According to HSE06, ordered In0.25Al0.75Sb0.25As0.75 in Pm has a CBM effective mass of 0.12 mₑ. According to HSE06, LiZrRuSb in F-43m has a computed lowest direct band-gap energy E_dir of 2.464 eV and a m_h* (harmonic average over directions) of 0.590 mₑ.